non-crystalline In-Ga oxide of metal composition In:Ga = 2:1, Ga atom (bonded to 5 O; 3.12 Å from the defect) at an O vacancy holding one H (charge -1; as H on metal; the missing O was bonded to 1 In and 2 Ga; nearest metals Ga at 1.7 Å, Ga at 1.9 Å, In at 1.9 Å, In at 3.2 Å and In at 3.3 Å) | HSE06 on r2SCAN geometries (remark: such values missed their lab check; a learned potential made the glass; it may ionize in a larger cell; metals trap two of the electrons, and in HSE06 such forms are almost never as stable as charge +1) | quadrupole coupling C_Q of ⁷¹Ga: 11.3 MHz
fluorinated α-Al2O3(0001), θ(F) = 10.2 nm⁻², ligand transfer F* + HCl → Cl* + HF, which hands Cl to a top Al atom (originally bonded to 2 O and 2 F), surface area of 1.37 nm² per cell | RPBE//r2SCAN+rVV10 (remark: not checked against measurements; the starting site has a lower form) | energy of the most strongly bound state found (relative to the separated reactants): 0.03 eV | reaction energy (from the most strongly bound state found to the separated products): 0.22 eV
ferroelectric orthorhombic HfO2, tungsten-on-hafnium substitution, charge -2, spin 1, about C1 symmetry, nucleus: Hf with 7 O at 2.08 to 2.27 Å, 3.78 Å from the atom with the most spin | r2SCAN on HSE06 geometries (remark: this charge is never the stable one; the electron may be partly the host's own) | net spin on the atom (in its Voronoi cell): 0.007 electrons
a bilayer of MoSiGeN4 (N-Si-N-Mo-N-Ge-N from the bottom) on MoSiGeN4 (N-Ge-N-Mo-N-Si-N from the bottom) in AbBcBbA BcCaCcB stacking, sites lettered from the bottom, anions in capitals | optB86b-vdW (remark: not checked against measurements) | valence band maximum relative to the vacuum above: -5.734 eV | conduction band minimum relative to the vacuum above: -4.540 eV
diamond-cubic Ge (Fd-3m), gold at a substitutional site, at the measured lattice, charge 0, spin 1/2, about Cs symmetry, nucleus: Ge with 4 Ge at 2.45 Å, 4.0 Å from the atom with the most spin, mean of 2 alike | DD-PBE0 on HSE06 geometries (remark: sensitive to the k-mesh) | net spin on the atom (in its Voronoi cell): 0.032 electrons
ZB InP, pair made of an oxygen-on-phosphorus substitution and a silicon-on-indium substitution, charge +2, Cs symmetry, local vibrational mode: the 4th highest of 7 found about its light atoms | r2SCAN (remark: the defect has a further local mode, which wasn't calculated; may lie within the host's longitudinal optical band) | isotope shift of the harmonic wavenumber (¹⁸O in place of ¹⁶O at the defect's O): -1.7 cm-1 | isotope shift of the harmonic wavenumber (³⁰Si in place of ²⁸Si at the defect's Si): -2.1 cm-1
amorphous In-Ga-Zn oxide (In:Ga:Zn = 5:1:6), In atom (bonded to 5 O; 2.97 Å from the defect) at an O vacancy holding one H (charge -1; as H on metal; the missing O was bonded to 3 In and 1 Ga; nearest metals In at 2.2 Å, In at 2.6 Å, Ga at 2.7 Å, In at 2.8 Å and In at 3.3 Å) | r2SCAN (remark: such values missed their lab check, which had only other elements; a learned potential made the glass; it may ionize in a larger cell; metals trap two of the electrons, and in HSE06 such forms are almost never as stable as charge +1) | quadrupole coupling C_Q of ¹¹⁵In: -225 MHz | field-gradient asymmetry η: 0.40
otherwise unpassivated GaAs(110) surface, reaction PH2* + H* → PH* + H2(g) (elimination from an adsorbed fragment; the group's H leaves with the other site's H, and its P atom bonds to that site) at two bonded surface atoms (Ga-PH2 and As-H), A = 1.35 nm² per surface cell | HSE06-D3(BJ)//r2SCAN+rVV10 (remark: not checked against measurements) | reaction energy (to the separated products): 0.90 eV | reaction energy (to the adsorbed products, before desorption): 0.81 eV | desorption energy of the gaseous product: 0.09 eV
diamond cubic Si, pair made of zinc at a substitutional site and a cobalt interstitial defect, charge -1, spin 1, about C3v symmetry, nucleus: Zn with 4 Si at 2.30 to 2.43 Å and 1 Co at 2.40 Å, part of the defect, 2.4 Å from the atom with the most spin | DD-PBE0 on HSE06 geometries (remark: the isotropic part lacks core polarization) | isotropic ⁶⁷Zn hyperfine coupling a: -4.37 MHz | axial ⁶⁷Zn hyperfine coupling b (A∥ = a + 2b): -1.80 MHz
hafnon (HfSiO4), pair made of a titanium-on-hafnium substitution and the oxygen vacancy, charge -2, spin 1, about Cs symmetry, nucleus: Hf with 7 O at 2.07 to 2.27 Å, 3.28 Å from the atom with the most spin | PBEsol on HSE06 geometries | net spin on the atom (in its Voronoi cell): 0.105 electrons
thermal ALD of CuAl on Al/Cu-terminated η2-CuAl(001) (axes b < c < a) from Cu(hfac)2, then AlCl3, then H2, doses: 10 Pa for 2 s then 100 Pa for 10 s then 100 Pa for 10 s, with 5 s purges, hfac: hexafluoroacetylacetonate | a mean-field microkinetic model on rev-vdW-DF2 (worse than guessing on published processes) (remark: this model missed its lab check; the precursor already loosens a ligand as it lands; the model has no sink for the precursor's carbon, so any that stays limits growth; saturation is unsure, as dense layers rebuild the surface; no growth of CuAl, with solid Al2O3 favoured; that may be false, as this functional puts deposition too far uphill) | net Al growth per cycle (100 °C): 0.00 atoms/nm² | net Cu growth per cycle (100 °C): 0.00 atoms/nm² | net Al growth per cycle (200 °C): -0.016 atoms/nm² | net Cu growth per cycle (200 °C): 0.00 atoms/nm²
α-cristobalite SiO2(101) with a single-silanol density of 4.9 nm⁻², band of the bend of CH bonded to two C and Hf (the highest in wavenumber of 4 such; 2 modes per cell) at the reacting site after the step O-H* + Hf(MeCp)2Me(OMe) → O-Hf(MeCp)2Me* + MeOH, in-plane cell area of 1.6 nm² | rev-vdW-DF2 (remark: not checked against measurements; the product may have lower forms) | infrared intensity (per cell, field normal to the surface): 3.0 km/mol
a-InGaZnO4 with 6.9 surface OH sites per nm², band of the bend of OH bonded to Ga and W (mixed with the symmetric Ga-O stretch of OH bonded to Ga and W; the 2nd highest in wavenumber of 3 such; one mode per cell) at the reacting site after the step O-WF5* + H2O → O-WF4(OH)* + HF (earlier: WF6 binds at O-H and loses F as HF), in-plane cell area of 1.2 nm² | r2SCAN+rVV10 (remark: one small patch, and a learned potential made the glass; the product may have lower forms) | share of the named motion in the band: 59 %
single La adatom on the Si-terminated surface of the ThSi2-type LaSi2(101) slab, lowest-energy surface reconstruction found within the (1×1) cell | PBEsol (remark: not checked against measurements; its lowest form is La on Si's site plus Si adatom; this form of the face wouldn't be stable in equilibrium) | effective formation energy (against the bulk, stoichiometric crystal at 300 °C): 1.56 eV
non-crystalline In-Zn oxide of metal composition In:Zn = 5:1, O atom (bonded to 3 In and 1 Zn at 2.00 to 2.27 Å), pristine, quenched model 4 | r2SCAN (remark: such values missed their lab check; a learned potential made the glass) | quadrupole coupling C_Q of ¹⁷O: 3.39 MHz | field-gradient asymmetry η: 0.86
3C-SiC (F-43m), cobalt interstitial defect, defect charge +1, spin magnetic moment 2 μB | r2SCAN | on-site force constant of Co (softest direction): 16.0 eV/Å² | on-site force constant of Co (intermediate direction): 19.5 eV/Å² | on-site force constant of Co (stiffest direction): 19.5 eV/Å²
gaseous SiH(OEt)3, name: triethoxysilane | G0W0@ωB97X-D3(BJ)//ωB97X-D3(BJ) | binding energy of occupied level 7 (counted from the highest, with levels of like energy grouped): 13.5 eV | binding energy of occupied level 8 (counted from the highest, with levels of like energy grouped): 13.7 eV | binding energy of occupied level 9 (counted from the highest, with levels of like energy grouped): 14.2 eV | binding energy of occupied level 10 (counted from the highest, with levels of like energy grouped): 14.6 eV | binding energy of occupied level 11 (counted from the highest, with levels of like energy grouped): 14.9 eV | binding energy of occupied level 12 (counted from the highest, with levels of like energy grouped): 15.8 eV
the reaction NiCp2* → Ni(Cp)* + (Cp)* on Ni/Si-terminated NiSi(111) precovered with 3.9 I per nm², 1.54 nm² cell | r2SCAN+rVV10//rev-vdW-DF2 (remark: the same calculation in rev-vdW-DF2 missed its lab check on clean surfaces' barriers; the layer rearranges into a higher form than its reference, and a lower one may exist; any barrier to entering the layer is left out; DFT didn't follow the whole path) | energy of the transition state relative to the gas-phase reactant: 0.08 eV
rutile TiO2 (P4_2/mnm), silver-on-titanium substitution, charge 0, spin 1/2, about D2h symmetry, nucleus: Ti with 6 O at 1.90 to 2.01 Å, 3.6 Å from the atom with the most spin, mean of 4 alike | HSE06 (remark: hardly checked against measurements for such a metal; this charge is never the stable one) | isotropic ⁴⁷Ti hyperfine coupling a: -0.25 MHz | axial ⁴⁷Ti hyperfine coupling b (A∥ = a + 2b): -0.64 MHz
amorphous phase of In-Ga-Zn-O with 3:2:1 cation stoichiometry, O atom (of a hydroxyl; neighbours In at 2.12 Å (which has 6 O), In at 2.26 Å (6 O); H at 0.976 Å; 0.98 Å from the defect) at interstitial H (charge +1; as a hydroxyl; nearest metals Ga at 2.5 Å, In at 2.6 Å, In at 2.7 Å, In at 2.8 Å and In at 2.8 Å) | r2SCAN (remark: not checked against measurements; a learned potential made the glass; without the cell's charged background, about 0.2 eV higher per unit of positive charge; with the core hole its sign may differ) | initial-state O 1s binding-energy shift (relative to its element's mean in the defect-free film): 0.50 eV | initial-state O 1s binding-energy shift (relative to the same atom without the defect): 0.65 eV
the reaction MoO2(acac)2* → MoO2(acac)* + acac* on Mo(110) precovered with 9.1 O per nm², 1.75 nm² cell, acac: acetylacetonate | harmonic transition-state theory on rev-vdW-DF2 (remark: this method missed its lab check on clean surfaces' barriers; the barrier may be too high, as the path starts above the reactants' lowest state; DFT didn't follow the whole path; may be too fast, as any rise to the separated fragments isn't counted) | log10 of the forward rate constant in s⁻¹ (200 °C): 2.0 | log10 of the forward rate constant in s⁻¹ (300 °C): 4.2 | log10 of the forward rate constant in s⁻¹ (400 °C): 5.7 | log10 of the reaction probability per collision from the gas (300 °C, if the layer doesn't block it): 0.0
non-crystalline In-Zn oxide of metal composition In:Zn = 1:2, In atom (bonded to 6 O at 2.11 to 2.27 Å) (the higher in coupling of 2 such), pristine, quenched model 3 | r2SCAN (remark: such values missed their lab check, which had only other elements; a learned potential made the glass) | quadrupole coupling C_Q of ¹¹⁵In: 183 MHz | field-gradient asymmetry η: 0.57
amorphous phase of In-Ga-Zn-O with 2:1:3 cation stoichiometry, In atom (neighbours O at 2.08, 2.08, 2.15, 2.23 and 2.25 Å; nearest metal Ga at 2.91 Å; 2.35 Å from the defect) at an O vacancy (charge +2; the missing O was bonded to 2 In and 1 Zn; nearest metals In at 2.3 Å, In at 2.5 Å, Zn at 2.8 Å, Ga at 2.9 Å and Ga at 3.0 Å) | HSE06 ΔSCF on r2SCAN geometries (remark: not checked against measurements; a learned potential made the glass; without the cell's charged background, about 0.2 eV higher per unit of positive charge) | core-level In 3d binding-energy shift (relative to its element's mean in the defect-free film): 0.29 eV
a single Co adatom on Ru(0001) with Mo in a quarter of its top layer | PBEsol (remark: the same calculation in r2SCAN+rVV10 missed its lab check on metal adatoms; the added element's arrangement is assumed) | adsorption energy from the free atom (negative if bound): -4.891 eV